Computed values

thallium niobium fluoride (TlNbF6) (R-3) by DFT-r2SCAN → net spin moment 0.00 Bohr magnetons per atom
iron molybdenum oxide (Fe4Mo3O13) (P1) by r2SCAN+U → density 2.38 g/cm3, formation energy with respect to competing phases 182 meV/atom
Bi4Ti3O12 (Pc) by DFT-r2SCAN → density 7.94 g/cm3, formation energy with respect to competing phases -17 meV/atom, cohesive energy (E_coh) 5.30 eV/atom [lab value: Bi4Ti3O12 (phase not stated): density 7.85 g/cm³ (298 K, orthorhombic crystals)]
La3NF6 (Imm2) by DFT-r2SCAN → heat of formation -3.89 eV/atom